{"compound": "Mg2Cd2S3Se", "space_group": "P4/mmm", "method": "WC", "density of states within about 0.4 eV of the Fermi level [states/eV per atom]": 0.085}
{"compound": "Ga3AlSb4", "space_group": "C2221", "system": "neutral Ga vacancy (site 2 of 2), 32-atom cell, from the pure elements", "method": "DFT (PBEsol)", "remark": "doubtful", "formation energy [eV]": 2.2}
{"compound": "Cu2CdGeTe4", "space_group": "I-42m", "system": "Ga substituting for Cd, 1 in 5", "method": "hybrid DFT (HSE06)", "remark": "doubtful: it includes the strain energy of another functional's geometry", "substitution energy [eV]": 0.7}
{"compound": "hexagonal Pt₃U", "system": "(0001) slab, film thickness 9.9 Å", "method": "DFT (LDA)", "surface energy [J/m2]": 1.6}
{"compound": "GaIn₃S₂SeTe", "space_group": "Pm", "method": "DFT (LDA)", "formation energy [eV/atom]": -0.5}
{"compound": "CuNiPdSn", "space_group": "Pmmm", "system": "Pd-site Ag (AgPd), 12.5% Ag doping", "method": "TASK", "density of states within about 0.4 eV of the Fermi level [states/eV per atom]": 0.404}
{"compound": "AsCSc₃", "space_group": "Cmcm", "system": "neutral C monovacancy (VC), supercell size: 30 atoms, reference: pure elements", "method": "DFT (r2SCAN)", "formation energy [eV]": 1.7}
{"compound": "Br₆InSnY", "space_group": "P312", "method": "hybrid DFT (HSE06)", "calculated widest gap near the Fermi level [eV]": 3.658, "calculated gap between filled and empty levels [eV]": 3.658}